Calculated properties

When C1 N1 Ta1 Ti1 in R-3m is calculated with AM05, the computed electronic band gap is 0.00 eV.
When Ga3 In1 Se3 Te1 in Cm is calculated with HSE06+D3(BJ), the harmonic average of the effective mass of holes over crystal directions is 0.252 m_0, the Hill shear modulus is 20.52 GPa, the aggregate Young's modulus Y (VRH) is 51.03 GPa and the ν_VRH is 0.244.
When Ba2 Ir1 O4 in I4/mmm ((110) in-plane biaxial strain of +1%, no out-of-plane cell relaxation) is calculated with PBEsol, the frequency of the lowest Γ-point optical mode (negative values denote imaginary frequencies) is 89.41 cm⁻¹.
We ran PET-MAD-S 1.6+D3(BJ) (machine-learned potential) on At1 Bi1 S1 in P21/m ([100] axis strained uniaxially by +3%) and found that its average volume per atom is 35.8 Å^3/atom.
When Ti8PbGe3 in Imm2 is calculated with r2SCAN, the average volume per atom is 16.4 Å^3/atom.
We ran HSE06 on Au3B2 in R-3c (on the lattice of Pt3B2) and found that its computed electronic band gap is 0.00 eV.
When As2 Si1 Sn1 in I-42d is calculated with TPSS, the formation enthalpy is 0.06 eV/atom.
When wurtzite MgSe in P63mc (biaxially strained by +1.2% in the (11-20) plane) is calculated with PBEsol, the E_strained − E_unstrained is 1.462 meV atom⁻¹ and the avg. in-plane stress (+ = tension) is 0.786 GPa.
We ran r2SCAN on Ag1 Au4 In1 in C2/m and found that its frequency of the lowest Γ-point optical mode (negative values denote imaginary frequencies) is 40.13 cm⁻¹.
We ran rSCAN on CaZnAg4 in F-43m (on the lattice of CaMgAg4) and found that its N(E) within ~0.2 eV of EF is 0.466 states/eV per atom.
When C2 Ca1 in P42/mnm is calculated with AFQMC, the cohesion energy is 5.752 eV/atom.
When Au1 Pt1 Ru1 V1 in Pmmm (biaxially strained by +1.5% in the (100) plane) is calculated with PBEsol, the N(E) within ~0.2 eV of EF is 0.987 states/eV per atom, the avg. Fermi velocity vF is 2.721 10⁵ m/s, the spin polarisation of the electronic states near the Fermi level is 47.56 %, the largest atomic spin magnetic moment is 0.834 Bohr magnetons, the E_strained − E_unstrained is 6.488 meV atom⁻¹ and the avg. in-plane stress (+ = tension) is 4.674 GPa.
When La2Ag2SiZn in P3m1 (on the lattice of La2Ag2SiSn) is calculated with BEEF-vdW, the N(E) within ~0.2 eV of EF is 1.052 states/eV per atom.
We ran PET-OMAD-S+D3(BJ) (machine-learned potential) on Al2 Ga1 P3 in P3m1 and found that its average volume per atom is 19.8 Å^3/atom.
We ran PBEsol on Ge1 S1 Y2 in I-42d (remark: without LO-TO splitting) and found that its highest phonon wavenumber at q = 0 (without LO–TO splitting) is 273 cm⁻¹.
We ran r2SCAN+SOC on Au1 Ca2 In3 in Cm and found that its N(E) within ~0.2 eV of EF is 0.355 states/eV per atom.
We ran r2SCAN+rVV10 on Ba1 Cr1 F6 in R-3m (under 12 GPa) and found that its magnetic moment per atom is 0.25 Bohr magnetons per atom.
When Ag1 Ga1 Sc1 in P-6m2 is calculated with PBEsol (remark: without LO-TO splitting), the highest phonon wavenumber at q = 0 (without LO–TO splitting) is 214 cm⁻¹.
We ran HSE06 on N2 Ti1 Y1 in R-3m and found that its N(E) within ~0.2 eV of EF is 0.247 states/eV per atom, its avg. Fermi velocity vF is 7.357 10⁵ m/s, its Hill shear modulus is 163.7 GPa, its aggregate Young's modulus Y (VRH) is 397.0 GPa, its single-crystal elastic constant C11 is 420.9 GPa and its single-crystal elastic constant C12 is 118.9 GPa.
We ran r2SCAN on Al1 Cs1 S1 Se1 in Ama2 and found that its unit cell dimension a is 5.950 angstrom, its lattice constant b is 12.80 angstrom, its c is 7.673 angstrom, its mass per unit volume is 3.080 g cm⁻³, its average nearest-neighbor distance is 2.630 angstrom and its shortest Cs nearest-neighbour distance is 3.615 angstrom.
When Ba1 Pd2 Sn1 in R-3m is calculated with r2SCAN, the formation enthalpy is -0.74 eV/atom.
When Co1 Nb1 in P2/m is calculated with HSE06, the frequency of the lowest Γ-point optical mode (negative values denote imaginary frequencies) is 60.14 cm⁻¹.
When Ga1 Hf2 Ti1 in P4/mmm is calculated with r2SCAN-L (remark: doubtful), the avg. Fermi velocity vF is 2.435 10⁵ m/s.
When ZnPtAs in F-43m is calculated with PBEsol, the N(E) within ~0.2 eV of EF is 0.382 states/eV per atom, the avg. Fermi velocity vF is 7.736 10⁵ m/s, the ħω_p (directional average) is 6.105 eV and the directionally averaged resistivity–mean free path product is 10.98 10⁻¹⁶ Ω m².
When NO2 in Im-3 (at 2 GPa) is calculated with DD-RSH-CAM, the computed Eg^dir is 7.491 eV.
When Pt2NiZn in Cmmm is calculated with r2SCAN, the unit cell dimension a is 5.550 angstrom, the lattice constant b is 6.982 angstrom, the c is 2.786 angstrom, the mass per unit volume is 15.82 g cm⁻³ and the average nearest-neighbor distance is 2.629 angstrom.
We ran r2SCAN-L on tetragonal GeO2 ([110] axis strained uniaxially by +2%) and found that its E_strained − E_unstrained is 4.249 meV atom⁻¹ and its σ_uniaxial (tensile > 0) is 7.780 GPa.
When Al1 O1 V2 in P63/mmc is calculated with PBEsol, the average volume per atom is 11.2 Å^3/atom.
When Bi1 Br6 Li2 Na1 in R3 is calculated with HSE06, the formation enthalpy is -1.37 eV/atom.
We ran PBEsol+DMFT on NiSbO2 in C2221 (+3% uniaxial strain along [100]) and found that its maximum PM-phase persistent d-shell moment is 0.920 Bohr magnetons and its maximum equal-time d-shell moment is 1.044 Bohr magnetons.
When Mo1 Ni2 W1 in Pm is calculated with HSEsol (remark: doubtful), the avg. Fermi velocity vF is 4.035 10⁵ m/s.
We ran HSE06 on MnV2S4 in P-1 (remark: not the ground state) and found that its computed electronic band gap is 0.00 eV.